formula & space group & system & method & remark & result \\
\hline
ScAl$_3$N$_4$ & No. 6 & - & LDA & - & hole mass (harmonic mean over directions) 2.961 m_e \\
Na2BiNbO6 & R3 & - & LDA & - & hole mass (harmonic mean over directions) 3.469 m_e \\
Sn$_3$Se$_5$S & - & two-dimensional structure, biaxial in-plane strain ε = +2% & LDA & - & hole mass (harmonic mean over directions) 0.429 m_e \\
zinc silicon nitride & No. 160 & - & LDA (VWN) & - & hole mass (harmonic mean over directions) 0.575 m_e \\
Mg$_2$GeSiO$_6$ & No. 146 & +0.5% equibiaxial strain in (0001) & PBE & - & hole mass (harmonic mean over directions) 2.416 m_e \\
LuScTa2O8 & P2 & - & PBEsol & doubtful & hole mass (harmonic mean over directions) 2.961 m_e \\
Y$_2$TaNbO$_8$ & No. 3 & - & PBEsol & - & hole mass (harmonic mean over directions) 1.762 m_e \\
Y$_2$InGaO$_6$ & No. 187 & +2% [1-100] uniaxial strain & WC & - & hole mass (harmonic mean over directions) 1.118 m_e \\
CuAu-ordered Ga$_2$PAs & No. 115 & -1.6% equibiaxial strain in (001) & PBE+D3 & - & hole mass (harmonic mean over directions) 0.133 m_e; energy relative to the unstrained cell 5.157 meV/atom; mean in-plane stress, positive in tension -2.081 GPa \\
SnGeS$_4$ & No. 82 & +2.4% [100] uniaxial strain & PBEsol & - & hole mass (harmonic mean over directions) 0.575 m_e; energy relative to the unstrained cell 0.490 meV/atom; uniaxial stress, positive in tension 0.346 GPa \\
CsInMoS$_4$ & No. 216 & - & PBEsol & - & hole mass (harmonic mean over directions) 0.834 m_e \\
AlBN$_2$ & No. 156 & at a pressure of 4 GPa & AM05 & - & hole mass (harmonic mean over directions) 0.861 m_e \\